formula & space group & system & theory & remark & result \\
\hline
monoclinic HfO2 & P21/c & Lu on Hf's site next to Ti on Hf's site, charge +2, spin 3/2, about C1 symmetry, nucleus: O with 3 Hf at 2.03 to 2.19 Å, 4.03 Å from the atom with the most spin & r2SCAN on HSE06 geometries & in a test radical the isotropic part was over 25% off the all-electron value & ¹⁷O isotropic hyperfine coupling constant -6.88 MHz; A_dip(¹⁷O) (A∥ = A_iso + 2A_dip) -5.27 MHz \\
corundum (Al₂O₃) & - & F_O–C_O center, charge 0, spin 1/2, about C1 symmetry, nucleus: O with 4 Al at 1.88 to 1.98 Å, 2.66 Å from the atom with the most spin & HSE06 & - & ¹⁷O isotropic hyperfine coupling constant -34.8 MHz; A_dip(¹⁷O) (A∥ = A_iso + 2A_dip) -6.43 MHz; nuclear quadrupole coupling constant of ¹⁷O 2.54 MHz; quadrupolar asymmetry parameter η_Q 0.37; spin density integrated over the atom's Voronoi cell 0.044 electrons; site-projected net spin of s character (PAW sphere) 0.004 electrons \\
MgO (magnesium oxide) & - & Ti_Mg–B_Mg center, charge -1, spin 1, about Cs symmetry, nucleus: O with 5 Mg at 1.98 to 2.06 Å, 4.7 Å from the atom with the most spin & PBEsol on HSE06 geometries & - & ¹⁷O isotropic hyperfine coupling constant -4.31 MHz; A_dip(¹⁷O) (A∥ = A_iso + 2A_dip) -0.60 MHz; nuclear quadrupole coupling constant of ¹⁷O 1.42 MHz; spin density integrated over the atom's Voronoi cell 0.010 electrons \\
rutile GeO₂ & P4₂/mnm, #136 & point defect Cu_Ge, charge -2, spin 1/2, about C2h symmetry, nucleus: O with 3 Ge at 1.87 to 1.90 Å, 4.44 Å from the atom with the most spin, mean of 4 alike & r2SCAN on HSE06 geometries & in a test radical the isotropic part was over 25% off the all-electron value & ¹⁷O isotropic hyperfine coupling constant -1.63 MHz; A_dip(¹⁷O) (A∥ = A_iso + 2A_dip) -0.75 MHz \\
HfSiO4 & I41/amd & Y on Hf's site, charge 0, spin 1/2, about C1 symmetry, nucleus: O with 1 Si at 1.66 Å and 2 Hf at 2.11 to 2.82 Å, with the most spin & r2SCAN on HSE06 geometries & the defect's images may have set the spin's place; in a test radical the isotropic part was over 25% off the all-electron value & ¹⁷O isotropic hyperfine coupling constant -75.1 MHz; A_dip(¹⁷O) (A∥ = A_iso + 2A_dip) -78.5 MHz \\
cubic Y2O3 & Ia-3 & Sc on Y's site, charge +1, spin 1/2, on the Y site with 6 O at a mean 2.28 Å, about C1 symmetry, nucleus: O with 1 Sc at 2.18 Å and 3 Y at 2.27 to 2.38 Å, 2.85 Å from the atom with the most spin & PBEsol on HSE06 geometries & - & ¹⁷O isotropic hyperfine coupling constant -5.23 MHz; A_dip(¹⁷O) (A∥ = A_iso + 2A_dip) -13.8 MHz; nuclear quadrupole coupling constant of ¹⁷O 1.45 MHz; spin density integrated over the atom's Voronoi cell 0.091 electrons \\
ordered Hf₀.₅Zr₀.₅O₂ & Pc, #7 & Y_Hf–F_O center, polar orthorhombic phase, Hf and Zr in alternate (001) planes, charge +1, spin 1/2, on the O site with 2 Hf and 1 Zr at a mean 2.11 Å, about C1 symmetry, nucleus: O with 2 Zr at 2.09 to 2.16 Å and 1 Hf at 2.16 Å, 2.73 Å from the atom with the most spin & DD-PBE0 on HSE06 geometries & a lower, rearranged state exists & ¹⁷O isotropic hyperfine coupling constant -6.14 MHz; A_dip(¹⁷O) (A∥ = A_iso + 2A_dip) -6.82 MHz; nuclear quadrupole coupling constant of ¹⁷O 0.78 MHz; spin density integrated over the atom's Voronoi cell 0.039 electrons \\
monoclinic ZrO2 & P21/c & Ti on Zr's site next to a vacancy of O, charge +1, spin 1/2, on the O site with 3 Zr at a mean 2.09 Å, about C1 symmetry, nucleus: O with 1 Ti at 2.09 Å and 3 Zr at 2.16 to 2.30 Å, 2.09 Å from the atom with the most spin & PBEsol on HSE06 geometries & - & ¹⁷O isotropic hyperfine coupling constant 2.77 MHz; A_dip(¹⁷O) (A∥ = A_iso + 2A_dip) -1.33 MHz; nuclear quadrupole coupling constant of ¹⁷O 1.23 MHz; spin density integrated over the atom's Voronoi cell 0.009 electrons \\
beta-Ga2O3 & C2/m & Be on Ga's site next to Mg on Ga's site, charge -1, spin 1/2, on the Ga site with 4 O at a mean 1.84 Å and the Ga site with 6 O at a mean 2.00 Å, about C1 symmetry, nucleus: O with 1 Be at 1.73 Å, 1 Ga at 1.91 Å and 1 Mg at 2.17 Å, with the most spin & r2SCAN on HSE06 geometries & in a test radical the isotropic part was over 25% off the all-electron value & ¹⁷O isotropic hyperfine coupling constant -97.1 MHz; A_dip(¹⁷O) (A∥ = A_iso + 2A_dip) -114 MHz \\
tetragonal SrTiO₃ & - & point defect Mn_Ti, charge -2, spin 5/2, about Ci symmetry, nucleus: O with 1 Ti at 1.81 Å, 1 Mn at 2.08 Å and 4 Sr at 2.66 to 2.85 Å, 2.08 Å from the atom with the most spin, mean of 6 alike & HSE06 & some of the distortion may be the host's own & ¹⁷O isotropic hyperfine coupling constant -9.73 MHz; A_dip(¹⁷O) (A∥ = A_iso + 2A_dip) -0.98 MHz; spin density integrated over the atom's Voronoi cell 0.043 electrons; site-projected net spin of s character (PAW sphere) 0.005 electrons; atomic p spin population ρ_p (PAW sphere) 0.012 electrons \\
C & Fd3̄m, #227 & O_C–Be_C center, charge -1, spin 1/2, about Cs symmetry, nucleus: O with 2 C at 1.45 Å and 1 Be at 1.62 Å, part of the defect, 2.07 Å from the atom with the most spin & DD-PBE0 on HSE06 geometries & - & ¹⁷O isotropic hyperfine coupling constant -175 MHz; A_dip(¹⁷O) (A∥ = A_iso + 2A_dip) -14.5 MHz; spin density integrated over the atom's Voronoi cell 0.097 electrons \\
rutile TiO2 & P42/mnm & Mg on Ti's site next to a vacancy of O, charge -1, spin 1/2, about C1 symmetry, nucleus: O with 2 Ti at 1.83 to 1.97 Å and 1 Mg at 1.97 Å, 1.97 Å from the atom with the most spin & HSE06 & - & ¹⁷O isotropic hyperfine coupling constant 2.76 MHz; A_dip(¹⁷O) (A∥ = A_iso + 2A_dip) -0.50 MHz; spin density integrated over the atom's Voronoi cell -0.005 electrons; atomic p spin population ρ_p (PAW sphere) -0.009 electrons \\
InGaZnO₄ (indium gallium zinc oxide) & P2/m, #10 & W_In–Mg_Zn center, Ga and Zn ordered in rows, charge +2, spin 1/2, on the In site with 6 O at a mean 2.19 Å, about C1 symmetry, nucleus: O with 1 W at 2.01 Å, 1 Zn at 2.06 Å and 2 In at 2.22 to 2.24 Å, 2.01 Å from the atom with the most spin, the lower in isotropic coupling's size of 2 such & r2SCAN on HSE06 geometries & sensitive to the k-mesh; in a test radical the isotropic part was over 25% off the all-electron value & ¹⁷O isotropic hyperfine coupling constant -9.71 MHz; A_dip(¹⁷O) (A∥ = A_iso + 2A_dip) -4.52 MHz \\
ZnO (zinc oxide) & - & S_O–Cu_Zn center, charge +2, spin 1/2, about C1 symmetry, nucleus: O with 4 Zn at 1.94 to 1.98 Å, 4.84 Å from the atom with the most spin & HSE06 & - & ¹⁷O isotropic hyperfine coupling constant -3.61 MHz; A_dip(¹⁷O) (A∥ = A_iso + 2A_dip) -1.93 MHz; nuclear quadrupole coupling constant of ¹⁷O 0.77 MHz; quadrupolar asymmetry parameter η_Q 0.65; spin density integrated over the atom's Voronoi cell 0.011 electrons; atomic p spin population ρ_p (PAW sphere) 0.009 electrons \\
rutile SnO₂ & - & point defect Ca_Sn, charge +1, spin 3/2, about Cs symmetry, nucleus: O with 2 Sn at 2.13 to 2.14 Å and 1 Ca at 2.32 Å, with the most spin, mean of 3 alike & PBEsol on HSE06 geometries & the ground state is unsure; not a gapped ground state in this method & ¹⁷O isotropic hyperfine coupling constant -6.37 MHz; A_dip(¹⁷O) (A∥ = A_iso + 2A_dip) -26.7 MHz; nuclear quadrupole coupling constant of ¹⁷O -6.49 MHz; spin density integrated over the atom's Voronoi cell 0.556 electrons \\
alpha-quartz SiO₂ & P3₂21, #154 & S_O–Mg_Si center, charge -1, spin 1/2, about C1 symmetry, nucleus: O with 2 Si at 1.61 Å, 3.45 Å from the atom with the most spin & DD-PBE0 on HSE06 geometries & - & ¹⁷O isotropic hyperfine coupling constant -2.39 MHz; A_dip(¹⁷O) (A∥ = A_iso + 2A_dip) -0.73 MHz; nuclear quadrupole coupling constant of ¹⁷O -5.53 MHz; spin density integrated over the atom's Voronoi cell 0.006 electrons \\